{"compound": "HfS2 (P-3m1) with P on 1.04% of the S sites (3.1×10²⁰ cm⁻³)", "system": "bulk layered crystal, periodic array of neutral dopants, at the undoped r2SCAN+rVV10 lattice, no spin-orbit coupling", "method": "r2SCAN on r2SCAN+rVV10 geometries", "remark": "not checked against measurements", "net magnetic moment per dopant [μB]": 1, "P local moment [μB]": 0.30, "mag. moment on the atoms bonded to P [μB]": 0.03}